Within one-shot HSE06 on r2SCAN+rVV10 orbitals and geometries, a free-standing (011) film of 6 cation layers cut from polar orthorhombic (Pca21) ZrO2 (polar axis c, with 3 H2O taken up on each face and 1 × (H⁺ taken off on the positive face and H⁺ added on the negative face) per 38 Å² cell) (remark: not checked against measurements; sensitive to the arrangement of H; the k-mesh can miss a band edge) is found to have an ionization energy at the positive polar face of 7.24 eV, an IP on the negative side of the polarization of 6.95 eV, an EA (positive polar face) of 1.50 eV, an EA of the negatively polarized surface of 1.21 eV and a calculated bandgap (counting any surface states) of 5.74 eV.
a vacuum-separated Hf<sub>0.5</sub>Zr<sub>0.5</sub>O<sub>2</sub> (110) slab containing 4 cation planes and constructed from the nonpolar orthorhombic structure (space group Pbcn) (hkl relative to a 5.0 Å × 5.7 Å × 5.2 Å cell, alternating Hf and Zr cation planes, unpassivated) was studied in HSE06 on r2SCAN+rVV10 geometries (remark: not checked against measurements; the k-mesh can miss a band edge), where its energy from the valence band maximum to the vacuum level (average of both surfaces) equals 7.35 eV, its E<sub>vac</sub> − E<sub>CBM</sub> averaged over both faces equals 1.68 eV and its calculated bandgap (counting any surface states) equals 5.67 eV.